{"compound": "CaMg2Co", "space_group": "Cmcm, no. 63", "method": "PBEsol", "formation energy [eV per atom]": 0.1}
{"compound": "HgVC4N4S4", "space_group": "I-4, no. 82", "method": "r²SCAN", "formation energy [eV per atom]": 0.0}
{"compound": "Au2GaAsSe4", "space_group": "I-4, no. 82", "method": "HSE06", "formation energy [eV per atom]": -0.1}
{"compound": "K2MoO4", "space_group": "Fd-3m, no. 227", "method": "AM05", "remark": "doubtful: it includes the strain energy of another functional's geometry", "formation energy [eV per atom]": -2.1, "observed": "K2MoO4 (C2/m): formation enthalpy -1498.7 kJ/mol (298 K)"}
{"compound": "CaTiN2", "space_group": "I-42d, no. 122", "method": "RPA@r2SCAN", "remark": "doubtful: it includes the strain energy of another functional's geometry", "formation energy [eV per atom]": -1.3}
{"compound": "SrGeS2", "space_group": "P4/mmm", "method": "PET-OMat-S (machine-learned potential)", "formation energy [eV per atom]": -1.1}
{"compound": "ilmenite-type LiNbO3", "space_group": "R-3, no. 148", "method": "PBEsol", "formation energy [eV per atom]": -2.7, "observed": "LiNbO3 (R3c): formation enthalpy -1338 kJ/mol"}
{"compound": "Ag2Ni", "space_group": "P-3m1, no. 164", "method": "r2SCAN+rVV10", "formation energy [eV per atom]": 0.2}